Computed values

Q: What does transition-state theory on ωB97M-V//r2SCAN+rVV10 give for the reaction O-[C3H9Si]* + Ir(acac)3 → O-Ir(acac)2* + [C3H9Si]acac (Ir(acac)3 = tris(acetylacetonato)iridium) at a full inhibitor layer of (dimethylamino)trimethylsilane (bound by SiMe3(NMe2) + H* → SiC3H9* + C2H7N; 2.8 per nm²) on non-crystalline SiO$_{2}$ with 4.1 surface OH groups per square nanometer (1.45 nm² cell, gas at 10 Pa) (remark: not checked against measurements; crowded by its periodic images; from a constrained structure, not a true saddle; one patch of a glass that a learned potential made; the final products' energy is unknown; the slab has a lower form; with estimated vibrations)?
A: The log10 of the net rate per site in s⁻¹ at 150 °C, ignoring competing reactions is -49.5, the log10 of the net rate per site in s⁻¹ at 250 °C, ignoring competing reactions is -41.0 and the log10 of the net rate per site in s⁻¹ at 350 °C, ignoring competing reactions is -35.1.